Simulation summary

| Compound | System | Functional | Remark | Result |
|---|---|---|---|---|
| the reaction Ni(CO)4* → Ni(CO)3* + CO* on Al/Ni-terminated NiAl(110) precovered with 6.4 CO per nm² | 0.94 nm² cell | rev-vdW-DF2 | this method missed its lab check on clean surfaces' barriers; the clean surface was searched harder than the layer; it binds differently on the clean surface; the clean surface's value is doubtful | transition-state energy relative to that on the clean surface, both referenced to the gas phase 1.77 eV |
| unsupported (110) nanosheet comprising 8 cationic layers of m-Hf₀.₅Zr₀.₅O₂ (P21/c) | alternating Hf and Zr planes, 3 O adsorbed as peroxide on each surface per 38 Å² cell | r2SCAN+rVV10 | not checked against measurements | (d_1,2 − d_bulk)/d_bulk for cation planes numbered from the face with higher E_vac -2.9 %; (d_2,3 − d_bulk)/d_bulk for cation planes numbered from the face with higher E_vac 0.5 %; (d_3,4 − d_bulk)/d_bulk for cation planes numbered from the face with higher E_vac 1.1 %; (d_4,5 − d_bulk)/d_bulk for cation planes numbered from the face with higher E_vac 0.0 %; (d_5,6 − d_bulk)/d_bulk for cation planes numbered from the face with higher E_vac -0.4 %; (d_6,7 − d_bulk)/d_bulk for cation planes numbered from the face with higher E_vac 2.6 % |